| compound | symmetry | method | phonon free energy Fph(50 K) [meV/atom] | phonon free energy Fph(100 K) [meV/atom] | phonon free energy Fph(200 K) [meV/atom] | phonon free energy Fph(298 K) [meV/atom] | phonon free energy Fph(600 K) [meV/atom] | phonon free energy Fph(1000 K) [meV/atom] |
|---|---|---|---|---|---|---|---|---|
| Nd3SbO7 | Cmcm | r2SCAN | 59 | 57 | 46 | 27 | -68 | -251 |
| Ag2MnGaSe4 | #82 | r2SCAN+rVV10 | 23 | 17 | -10 | -48 | -208 | -479 |
| europium(II) thiocyanate | #15 | r2SCAN | 83 | 79 | 64 | 41 | -66 | -260 |
| CaFe2O4-type magnesium aluminum oxide | - | r2SCAN | 85 | 85 | 81 | 72 | 10 | -125 |
| BaMg2Se3 | #71 | r2SCAN+rVV10 | 27 | 22 | 0.0 | -34 | -180 | -433 |
| Ba3GeO5 | #130 | r2SCAN | 48 | 44 | 28 | 2 | -117 | -332 |
| MgFeIrO6 | #163 | r2SCAN+U | 71 | 70 | 62 | 49 | -30 | -188 |
| C8H6Br2Cl2CuN4 | #14 | r2SCAN+rVV10 | 165 | 163 | 153 | 139 | 72 | -59 |